Q: What does transition-state theory on optB88-vdW//r2SCAN+rVV10 give for the reaction [C2H3O2]* + MoF6 → F* + [C2H3O2]MoF5 at a full inhibitor layer of acetic acid (bound by AcOH + NH2* → C2H3O2* + NH3; 4.3 per nm²), less one molecule per cell, on a-Si₃N₄ with 4.3 NH₂/nm² and 4.3 NH/nm² (1.16 nm² surface unit cell, gas-phase pressure of 10 Pa) (remark: not checked against measurements; a higher saddle may lie on the way; an unconfirmed saddle; its edge-sharing tetrahedra may be unusually reactive; one patch of a glass that a learned potential made; the slab has a lower form; with estimated vibrations)?
A: The log10 of the rate constant of the reaction from the adsorbed state in s⁻¹ (400 °C) is 3.0.

Task: estimate the transition-state theory on optB88-vdW//r2SCAN+rVV10 result for the reaction O-H* + Ta(NtBu)(NMe2)3 → O-Ta(NHtBu)(NMe2)3* (Ta(NtBu)(NMe2)3 = (tert-butylimido)tris(dimethylamido)tantalum) at a full inhibitor layer of (dimethylamino)trimethylsilane (bound by SiMe3(NMe2) + H* → SiC3H9* + C2H7N; 0.7 per nm²) on methylated amorphous SiO₂ with 2.8 Si-CH₃/nm² and 1.4 OH/nm² (model of SiOCH) (1.45 nm² surface unit cell, gas-phase pressure of 10 Pa) (remark: not checked against measurements; one patch of a glass that a learned potential made; the slab may have a lower form; with estimated vibrations).
Answer: log10 of the rate constant of the reaction from the adsorbed state in s⁻¹ (250 °C) 3.9